{"compound": "InGaP2", "space_group": "P3m1, trigonal", "method": "LDA", "lattice parameter a [angstrom]": 3.954, "lattice parameter c [angstrom]": 13.10}
{"compound": "LiRh2Si2", "space_group": "P4/mbm, tetragonal", "system": "In-on-Si substitution, 1 out of 12", "method": "r2SCAN", "lattice parameter a [angstrom]": 7.038, "lattice parameter c [angstrom]": 2.767, "⟨d⟩ from the doped site to its 11 NNs [angstrom]": 2.711, "atomic volume change ΔΩ/Ω_0 [%]": 2.489}
{"compound": "InN", "observed": "a = 3.533, c = 5.693 Å (300 K), density 6810 kg/m³, or 6.81 g/cm³ (wurtzite, 300 K)", "method": "PBE", "lattice parameter a [angstrom]": 3.573, "lattice parameter c [angstrom]": 5.777, "ρ_calc [g/cm³]": 6.699, "average distance from each atom to its closest neighbor [angstrom]": 2.179, "mean interatomic distance between indium and its 4 nearest neighbouring atoms [angstrom]": 2.181}
{"compound": "O3-KCrS2", "system": "Sr-on-K substitution, Sr doping level: 14.3%", "method": "r2SCAN", "lattice parameter a [angstrom]": 3.693, "lattice parameter c [angstrom]": 20.80, "⟨d⟩ from the doped site to its 6 NNs [angstrom]": 3.014, "atomic volume change ΔΩ/Ω_0 [%]": 0.336}
{"compound": "B2AlP2Sb", "space_group": "P3m1, trigonal", "method": "PBE", "lattice parameter a [angstrom]": 3.611, "lattice parameter c [angstrom]": 9.025}
{"compound": "Ni2In3", "space_group": "P-3m1, trigonal", "observed": "a = 4.387, c = 5.295 Å (δ', D5_13)", "method": "LDA", "lattice parameter a [angstrom]": 4.303, "lattice parameter c [angstrom]": 5.235, "ρ_calc [g/cm³]": 9.135, "average distance from each atom to its closest neighbor [angstrom]": 2.593, "smallest interatomic separation [angstrom]": 2.593}
{"compound": "alpha-quartz GeO2", "space_group": "P3121, trigonal", "observed": "a = 4.986, c = 5.647 Å (hexagonal), density 4.228 g/cm³ (α-quartz type, 298 K)", "method": "PBEsol", "lattice parameter a [angstrom]": 4.988, "lattice parameter c [angstrom]": 5.692, "ρ_calc [g/cm³]": 4.250, "average distance from each atom to its closest neighbor [angstrom]": 1.752, "smallest interatomic separation [angstrom]": 1.752}
{"compound": "BiSbSeTe2", "space_group": "R3m, rhombohedral", "system": "P-on-Se substitution, 1 out of 7", "method": "PBE+D3(BJ)", "lattice parameter a [angstrom]": 4.223, "lattice parameter c [angstrom]": 29.61, "⟨d⟩ from the doped site to its 6 NNs [angstrom]": 2.911, "atomic volume change ΔΩ/Ω_0 [%]": -1.211}
{"compound": "AlB2-type YB2", "observed": "a = 3.298 Å (AlB2 type)", "method": "r2SCAN", "lattice parameter a [angstrom]": 3.299, "lattice parameter c [angstrom]": 3.866}
{"compound": "CdZnS2", "space_group": "P3m1, trigonal", "method": "PBE", "lattice parameter a [angstrom]": 4.009, "lattice parameter c [angstrom]": 26.50}
{"compound": "Zr2SSe3", "space_group": "P3m1, trigonal", "system": "Br-on-Se substitution (site 2 of 3), 1 out of 12", "method": "rev-vdW-DF2", "lattice parameter a [angstrom]": 3.729, "lattice parameter c [angstrom]": 12.20, "⟨d⟩ from the doped site to its 3 NNs [angstrom]": 2.804, "atomic volume change ΔΩ/Ω_0 [%]": -0.114}
{"compound": "SnSi3O8", "space_group": "C2/m, monoclinic", "system": "Ge-on-Si substitution (site 1 of 2), 1 out of 9", "method": "PBE", "lattice parameter a [angstrom]": 8.732, "lattice constant b [angstrom]": 5.740, "lattice parameter c [angstrom]": 4.417, "⟨d⟩ from the doped site to its 6 NNs [angstrom]": 1.904, "atomic volume change ΔΩ/Ω_0 [%]": 1.675}
{"compound": "In3Al2AsP4", "space_group": "P1", "system": "Hg substituting for In (site 1 of 3), 1 in 9", "method": "PBE", "lattice parameter a [angstrom]": 4.098, "lattice constant b [angstrom]": 5.818, "lattice parameter c [angstrom]": 10.87, "⟨d⟩ from the doped site to its 4 NNs [angstrom]": 2.570, "atomic volume change ΔΩ/Ω_0 [%]": -0.211}
{"compound": "BiSbSe2Te", "system": "I substituting for Se (next to 1 Bi and 2 Sb) in a sheet, 1 in 8", "method": "LDA", "lattice parameter a [angstrom]": 4.224, "lattice constant b [angstrom]": 7.233, "z_max − z_min of the atomic positions [angstrom]": 7.364, "⟨d⟩ from the doped site to its 3 NNs [angstrom]": 3.168, "ΔA_atom/A_atom [%]": 4.549}
{"compound": "Mg2CdZnO4", "space_group": "P4/mmm, tetragonal", "system": "Cl-on-O substitution (next to 2 Cd and 4 Mg), 1 out of 16", "method": "r2SCAN", "lattice parameter a [angstrom]": 4.450, "lattice parameter c [angstrom]": 4.550, "⟨d⟩ from the doped site to its 6 NNs [angstrom]": 2.445, "atomic volume change ΔΩ/Ω_0 [%]": 5.992}
{"compound": "TeSe", "space_group": "P2, monoclinic", "system": "Sb-on-Te substitution (next to 2 Se), Sb doping level: 8.33%", "method": "r2SCAN+D3(BJ)", "lattice parameter a [angstrom]": 5.474, "lattice constant b [angstrom]": 4.344, "lattice parameter c [angstrom]": 7.671, "⟨d⟩ from the doped site to its 2 NNs [angstrom]": 2.671, "atomic volume change ΔΩ/Ω_0 [%]": -1.841}
{"compound": "HfZr4O10", "space_group": "I4/mmm", "system": "Y substituting for Zr (site 1 of 2), 12.5% Y", "method": "PBEsol", "lattice parameter a [angstrom]": 3.592, "lattice parameter c [angstrom]": 25.48, "⟨d⟩ from the doped site to its 8 NNs [angstrom]": 2.273, "atomic volume change ΔΩ/Ω_0 [%]": 1.639}
{"compound": "SiGeO4", "space_group": "Cmmm", "method": "PBE", "lattice parameter a [angstrom]": 6.144, "lattice constant b [angstrom]": 6.207, "lattice parameter c [angstrom]": 2.809, "ρ_calc [g/cm³]": 5.106, "average distance from each atom to its closest neighbor [angstrom]": 1.829, "smallest interatomic separation [angstrom]": 1.815}
{"compound": "SiO2", "space_group": "Ima2, orthorhombic", "method": "PBEsol", "lattice parameter a [angstrom]": 9.872, "lattice constant b [angstrom]": 8.576, "lattice parameter c [angstrom]": 5.121}
{"compound": "white tin (Sn)", "observed": "a = 5.831, c = 3.181 Å (β (white tin), body-centred tetragonal), density 7.3 g/cm³ (A5, 298 K)", "method": "PBE", "lattice parameter a [angstrom]": 5.930, "lattice parameter c [angstrom]": 3.228, "ρ_calc [g/cm³]": 6.947, "average distance from each atom to its closest neighbor [angstrom]": 3.073, "smallest interatomic separation [angstrom]": 3.073}
{"compound": "Sb2Te3", "space_group": "Pnma, orthorhombic", "observed": "Sb2Te3 (R-3m): density 6.5 g/cm³ (300 K)", "method": "PBE+D3(BJ)", "lattice parameter a [angstrom]": 12.46, "lattice constant b [angstrom]": 4.217, "lattice parameter c [angstrom]": 12.02, "ρ_calc [g/cm³]": 6.592, "average distance from each atom to its closest neighbor [angstrom]": 2.913, "average interlayer spacing [angstrom]": 6.228}
{"compound": "Cu3Al5", "space_group": "Pm", "method": "PBE", "lattice parameter a [angstrom]": 4.580, "lattice constant b [angstrom]": 2.792, "lattice parameter c [angstrom]": 9.207, "conventional-cell β [deg]": 100.3}
{"compound": "WSi2", "system": "(101)-oriented slab, roughly 9 angstroms thick", "method": "PBEsol", "lattice parameter a [angstrom]": 3.205, "lattice constant b [angstrom]": 8.451, "average distance from each atom to its closest neighbor [angstrom]": 2.550, "z_max − z_min of the atomic positions [angstrom]": 7.711}
{"compound": "nevskite (BiSe)", "space_group": "P-3m1", "observed": "a = 5.99 Å (298 K)", "method": "r2SCAN+D3(BJ)", "lattice parameter a [angstrom]": 4.214, "lattice parameter c [angstrom]": 23.38}